DFT results

| crystal | functional | VBM of NaBr relative to Ca2SnO4 [eV] | CBM of NaBr relative to Ca2SnO4 [eV] |
|---|---|---|---|
| Fm-3m NaBr(110) on Pbam Ca2SnO4(010) | r2SCAN+rVV10 with HSE06 band edges | -0.337 | 0.526 |